DFT results

tetragonal CoPdNi<sub>2</sub>N [No. 123] by AM05 (remark: not the ground state) -> density of states within about 0.4 eV of the Fermi level 1.396 states/eV per atom, largest spin moment on one atom 1.407 μB
L12 Pt<sub>3</sub>Ga by DFT (LDA) -> density of states within about 0.2 eV of the Fermi level 0.639 states/eV per atom, mean Fermi velocity 3.509 10⁵ m/s
orthorhombic InGaSb<sub>2</sub>P<sub>4</sub> [No. 38] by WC -> volume 20.4 Å³ per atom
rhombohedral CdZn<sub>4</sub>SeTe<sub>4</sub> [No. 160] by HISS -> computed band gap 1.61 eV
triclinic ordered SnS<sub>1.5</sub>Se<sub>0.5</sub> [No. 2] by SevenNet-l3i5+D3(BJ) (machine-learned potential) -> volume 24.1 Å³ per atom
In4GaPAs4 [Imm2], -0.8% uniaxial strain along [010] by BEEF-vdW -> lowest optical phonon at the zone centre (negative if imaginary) 42.54 cm⁻¹
tetragonal MgZrZn [No. 129], biaxial ε<sub>∥</sub> = +2.4%, (001) plane by DFT-r2SCAN (remark: doubtful) -> energy relative to the unstrained cell 5.952 meV/atom
tetragonal NaCaAsO<sub>4</sub> [No. 82] by DFT-r2SCAN -> electron effective mass 0.52 electron masses
tetragonal Ti<sub>2</sub>CuGe [No. 123], biaxial ε<sub>∥</sub> = +0.5%, (001) plane by optB88-vdW -> lowest optical phonon at the zone centre (negative if imaginary) 103.0 cm⁻¹
hexagonal ZrAuGa [No. 194] by WC -> computed band gap 0.00 eV
orthorhombic CuAlSeTe [No. 24] by DFT-r2SCAN (remark: doubtful) -> static dielectric constant 9.7
GaScIn2N4 [Cm] by DFT-HSE06 -> computed band gap 2.20 eV
L10 NiFe [P4/mmm], -1.5% uniaxial strain along [100] by optPBE-vdW -> lowest optical phonon at the zone centre (negative if imaginary) 193.8 cm⁻¹
tetragonal Na<sub>2</sub>NbO<sub>3</sub>F [No. 107] by DFT-r2SCAN (remark: doubtful) -> electron effective mass 0.46 electron masses
tetragonal VRu<sub>2</sub>Zn [No. 123] by HSE03 -> density of states within about 0.2 eV of the Fermi level 0.525 states/eV per atom, mean Fermi velocity 4.327 10⁵ m/s
cubic Sr<sub>3</sub>CaAu [No. 221] by DFT-HSE06 (remark: doubtful: it includes the strain energy of another functional's geometry) -> formation energy -0.28 eV per atom
RbSiH2 [C2], +1% biaxial strain in the (100) plane by DFT-r2SCAN -> static dielectric constant 5.5
AgHg2BSe4 [I-4], +1.6% biaxial strain in the (001) plane, other dimensions held by DFT-r2SCAN -> energy relative to the unstrained cell 4.795 meV/atom, mean in-plane stress, positive in tension 1.907 GPa
orthorhombic Ba<sub>3</sub>SeTe<sub>2</sub> [No. 71] by DFT-PBEsol (remark: doubtful) -> electron effective mass 0.38 electron masses
orthorhombic Ca<sub>2</sub>MgPd<sub>2</sub> [No. 71], biaxial ε<sub>∥</sub> = +2.4%, (001) plane by mBEEF -> density of states within about 0.2 eV of the Fermi level 0.406 states/eV per atom, energy relative to the unstrained cell 9.299 meV/atom, mean in-plane stress, positive in tension 2.379 GPa
WVS2Te2 [P3m1, No. 156] by BEEF-vdW -> formation energy -0.47 eV per atom
orthorhombic WPt [No. 51], same cell size and shape as TaPt by DFT-r2SCAN -> electron-phonon coupling constant λ 0.435, electrons' mean free path at 300 K 5.282 nm
rhombohedral Sc<sub>2</sub>As<sub>2</sub>STe<sub>5</sub> [No. 160] by BEEF-vdW -> hole mass (harmonic mean over directions) 0.318 m_e
tetragonal LaPdGa<sub>6</sub> [No. 123] by DFT-HSE06 (remark: doubtful) -> density of states within about 0.2 eV of the Fermi level 0.249 states/eV per atom
orthorhombic BaMoO<sub>4</sub> [No. 63] by BEEF-vdW (remark: doubtful) -> hole mass (harmonic mean over directions) 5.898 m_e
tetragonal Sc<sub>2</sub>Hf<sub>2</sub>O<sub>5</sub>Se<sub>2</sub> [No. 139] by vdW-DF-C09 -> hole mass (harmonic mean over directions) 0.509 m_e
rhombohedral YHfN<sub>2</sub> [No. 166] by DFT-r2SCAN -> lattice constant a 3.298 Å, lattice constant c 16.41 Å, density 9.524 g/cm³, mean distance to the nearest neighbour 2.307 Å
orthorhombic Ga<sub>3</sub>Al<sub>2</sub>AsSb<sub>4</sub> [No. 44] by DFT-HSE06 -> computed band gap 0.97 eV
NaCuC2 [P4/mmm] by rev-vdW-DF2 (remark: doubtful) -> hole mass (harmonic mean over directions) 1.635 m_e
rhombohedral GaAlNAs [No. 160], applied [0001]–[11-20] shear of +2.4% by DFT-HSE06 -> density of states within about 0.2 eV of the Fermi level 0.112 states/eV per atom
cubic CsRbNaAlH<sub>6</sub> [No. 216], biaxial ε<sub>∥</sub> = -1%, (001) plane by DFT-PBEsol -> energy relative to the unstrained cell 0.471 meV/atom, mean in-plane stress, positive in tension -0.527 GPa
monoclinic ordered Hf<sub>0.75</sub>Ti<sub>0.25</sub>O<sub>2</sub> [No. 12], biaxial ε<sub>∥</sub> = -1.6%, (001) plane by r2SCAN+D3(BJ) -> volume 11.8 Å³ per atom